Computed values

amorphous indium gallium zinc oxide with an atomic ratio of In:Ga:Zn = 1:3:6, Zn atom (neighbours O at 1.95, 1.97, 1.99 and 2.05 Å; nearest metal Zn at 3.03 Å; 4.53 Å from the defect) at an O vacancy (charge +1; the missing O was bonded to 2 Ga and 2 Zn; nearest metals Ga at 1.8 Å, Zn at 1.9 Å, Ga at 2.4 Å, Zn at 2.4 Å and Ga at 3.5 Å)
functional: DFT (r2SCAN)
remark: a learned potential made the glass; this form is never the stable one in HSE06
integrated s spin density within the atom's PAW sphere: 0.002 electrons
p component of the local spin magnetization in the PAW sphere: 0.001 electrons
d component of the site-projected spin magnetisation (PAW sphere): 0.002 electrons

F on O's site in amorphous In2O3, at an O site originally bonded to In at 2.17 Å, In at 2.18 Å, In at 2.29 Å, In at 2.37 Å, Fermi level at the conduction band minimum, against ½F2 and ½O2
functional: DFT (r2SCAN)
remark: a learned potential made the glass; not checked against measurements; one site in one model; in a larger cell the conduction band may take its electrons
energy of formation for charge state -1: 0.87 eV

monoclinic B₄C (Cm), S(C), substitutional site 2a, coordination number 6 with B ligands, mean bond length at the site 1.74 Å
functional: DFT (r2SCAN)
QTAIM charge of the S atom with the defect in the +2 charge state: -1.33 e
QTAIM charge of the S atom with the defect in the 0 charge state: -1.47 e
QTAIM charge of the S atom with the defect in the -1 charge state: -1.44 e
QTAIM charge of the S atom with the defect in the -2 charge state: -1.54 e

reaction AsOCl₂(g) + e⁻ → AsOCl⁻(g) + Cl(g)
functional: CCSD(T)//ωB97X-D3(BJ)
remark: not checked against measurements
thermochemical threshold at 0 K: -0.51 eV

clean (1̄11) face of ZrO₂ in the monoclinic phase, surface Zr atom (bonded to 6 O, and to O of the adsorbate; 1.3 Å below the adsorbate-free surface's top heavy atom) beside intact adsorbed EtOH, adsorption density 0.75 nm⁻²
functional: r2SCAN on r2SCAN+rVV10 geometries
ground-state Bader charge of Zr: 2.65 e
q_Bader(Zr) with the core hole (hole charge included): 2.70 e

gas-phase dissociative electron attachment e⁻ + InCl2(NEtMe) → InCl(NEtMe)⁻ + Cl
functional: PBE0-D3(BJ)//ωB97X-D3(BJ)
remark: not checked against measurements
thermochemical threshold at 0 K: 1.22 eV

reaction CoCp(CO)2* → Co(cyclo[CCHCHCHCH])(CO)2* + H* on Si-terminated CoSi2(111) precovered with 16.1 Si per nm², 1.49 nm² of surface per periodic cell
functional: harmonic transition-state theory on r2SCAN+rVV10//rev-vdW-DF2
remark: the same calculation in rev-vdW-DF2 missed its lab check on clean surfaces' barriers; the barrier may be too high, as the path starts above the reactants' lowest state; the barrier may be too low, as DFT didn't follow the whole path; may be too fast, as any rise to the separated fragments isn't counted
log10 of the forward rate constant in s⁻¹ at 200 °C: 4.2
log10 of the forward rate constant in s⁻¹ at 300 °C: 5.8
log10 of the forward rate constant in s⁻¹ at 400 °C: 7.0
log10 of the fraction of gas-phase collisions with the surface that lead to reaction at 300 °C: -2.9

adsorbed Rh(CH₂CHCH₂)₂ on the Si-terminated (011) surface of MnP-type RhSi (axis convention b < a < c)
functional: r2SCAN+rVV10//rev-vdW-DF2
remark: the same calculation in rev-vdW-DF2 missed its lab check
formation energy, ΔE_form, using solid Rh, CH₄ gas and H₂ gas as references: 5.14 eV

clean W(110) surface, reaction Mo(cht)(CO)3 → C10H7MoO3* + H* (by C-H scission; Mo(cht)(CO)3 = tricarbonyl(cycloheptatriene)molybdenum) at a full inhibitor layer of 3-hexyne (bound by hexyne → C6H9* + ½ H2; 3.4 per nm²), less one molecule per cell,, 1.48 nm² surface unit cell, gas-phase pressure of 10 Pa
functional: transition-state theory on r2SCAN+rVV10
remark: not checked against measurements; from a constrained structure, not a true saddle; other bonds change too; the top may be a constrained point on the way into the layer; with estimated vibrations
log10(A / s⁻¹) for the reaction from the adsorbed state at 250 °C: 13.5
base-10 logarithm of the unimolecular rate constant from the adsorbed state in s⁻¹ at 250 °C: 1.9

amorphous Ta2O5 with 4.7 OH per nm², reaction HfCp(OMe)3 → HfC8H14O3(H)* (in which the surface's O-H bond parts, with what it took from the surface in brackets; HfCp(OMe)3 = (cyclopentadienyl)trimethoxohafnium), 1.27 nm² cell
functional: HSE06-D3(BJ)//r2SCAN+rVV10
remark: r2SCAN+rVV10 missed its lab check on barriers; from a constrained structure, not a true saddle; includes a rearrangement of the surface; one patch of a glass that a learned potential made; the slab has a lower form
activation barrier relative to the adsorbed state: 0.07 eV

pseudomorphic Al on monolayer MoS2
functional: r2SCAN+rVV10
biaxial misfit strain relative to the film's own fcc (111) plane (tensile positive): 12.5 %

unsupported (010) nanosheet comprising 6 cationic layers of m-Hf₀.₅Zr₀.₅O₂ (P21/c), Hf and Zr planes interleaved one by one, top and bottom faces each gaining 1 O as peroxide per 27 Å² cell
functional: r2SCAN+rVV10
remark: not checked against measurements
cation interlayer distance d_1,2, counted from the surface and averaged over the two sides of the slab: 2.380 angstrom
cation interlayer distance d_2,3, counted from the surface and averaged over the two sides of the slab: 2.651 angstrom
cation interlayer distance d_3,4, counted from the surface and averaged over the two sides of the slab: 2.587 angstrom